{"formula": "parallel bilayer of WSe2 with its upper layer shifted 1/6 of the cell's long diagonal from AbA AbA stacking", "case": "at +2% biaxial strain, sites lettered from the bottom, anions in capitals, AbA BcB is at 1/3", "xc": "r2SCAN+rVV10", "remark": "not checked against measurements", "stacking energy relative to AbA BcB [meV per unit cell]": 47.06, "interlayer gap Δz between the interfacial atomic planes [Å]": 3.619, "dipole potential step (upper vacuum relative to lower vacuum) [mV]": -8.9}
{"formula": "bilayer of H-MoSTe (Te-Mo-S from the bottom) on WSe2 midway between AbA BcB and AbA CaC stacking", "case": "bottom-up stacking notation, uppercase anions, strained into a commensurate 1×1 cell", "xc": "RPA@PBEsol on r2SCAN+rVV10 geometries", "remark": "not checked against measurements; sensitive to the layer spacing, which this method didn't relax", "stacking energy relative to AbA BcB [meV per unit cell]": 9.85}
{"formula": "bilayer of WSSe (Se-W-S from the bottom) on MoSSe (S-Mo-Se from the bottom) midway between AbA BcB and AbA CaC stacking", "case": "bottom-up stacking notation, uppercase anions, strained into a commensurate 1×1 cell", "xc": "LDA", "remark": "not checked against measurements", "stacking energy relative to AbA BcB [meV per unit cell]": 16.12, "interlayer gap Δz between the interfacial atomic planes [Å]": 3.262, "dipole potential step (upper vacuum relative to lower vacuum) [mV]": 54.6}
{"formula": "parallel bilayer of H-MoTe2 midway between AbA BcB and AbA CaC stacking", "case": "registry given bottom first, anions in caps", "xc": "r2SCAN+rVV10", "remark": "not checked against measurements", "stacking energy relative to AbA BcB [meV per unit cell]": 18.40, "interlayer gap Δz between the interfacial atomic planes [Å]": 3.704}
{"formula": "a parallel bilayer of MoS2 midway between AbA BcB and AbA CaC stacking", "case": "at -1% biaxial strain, sites lettered from the bottom, anions in capitals", "xc": "r2SCAN+rVV10", "remark": "not checked against measurements", "stacking energy relative to AbA BcB [meV per unit cell]": 13.89, "interlayer gap Δz between the interfacial atomic planes [Å]": 3.231}
{"formula": "AA-stacked bilayer MoSe2 (parallel, AbA AbA)", "case": "in-plane lattice strained -2% along both axes, site letters run upward, cations lowercase and anions uppercase", "xc": "HSE06-D3(BJ) on r2SCAN+rVV10 geometries", "remark": "not checked against measurements; sensitive to the layer spacing, which this method didn't relax", "stacking energy relative to AbA BcB [meV per unit cell]": 126.66}
{"formula": "a parallel bilayer of MoSe2 on WSe2 in AbA CaC stacking", "case": "sites lettered from the bottom, anions in capitals, strained to a common lattice", "xc": "r2SCAN+rVV10", "remark": "not checked against measurements", "stacking energy relative to AbA BcB [meV per unit cell]": 1.05, "interlayer gap Δz between the interfacial atomic planes [Å]": 3.271, "dipole potential step (upper vacuum relative to lower vacuum) [mV]": 12.6, "rigid-layer shear mode frequency [cm-1]": 15.0, "out-of-plane rigid-layer mode frequency [cm-1]": 26.7, "areal density of electrons transferred from the bottom to the top layer [×10¹² cm⁻²]": -0.38}
{"formula": "bilayer of MoSSe (Se-Mo-S from the bottom) on MoSe2 with its upper layer shifted 7/12 of the cell's long diagonal from AbA AbA stacking", "case": "sites lettered from the bottom, anions in capitals, strained to a common lattice, AbA BcB is at 1/3", "xc": "r2SCAN+rVV10", "remark": "not checked against measurements", "stacking energy relative to AbA BcB [meV per unit cell]": 7.55, "interlayer gap Δz between the interfacial atomic planes [Å]": 3.343, "dipole potential step (upper vacuum relative to lower vacuum) [mV]": -702.7}